Computed values

We ran transition-state theory on ωB97M-V//r2SCAN+rVV10 on the reaction O-[C4H12NSi]* + HfCpCl3 → O-Hf(C5H5)Cl2* + [C4H12NSi]Cl (HfCpCl3 = trichloro(cyclopentadienyl)hafnium) at a full inhibitor layer of bis(dimethylamino)dimethylsilane (bound by SiMe2(NMe2)2 + H* → SiC4H12N* + C2H7N; 2.1 per nm²) on a-SiO2 (4.1 OH/nm²) (1.45 nm² supercell, gas pressure 10 Pa) (remark: not checked against measurements; one patch of a glass that a learned potential made; the slab has a lower form; with estimated vibrations) and found that its log10 of the rate constant from the adsorbed state in s⁻¹ at 250 °C is -8.3.